G0W0 with spin-orbit coupling predicts that Zn3Sb2As2O6F6 (Fmm2) has a calculated bandgap of 6.08 eV.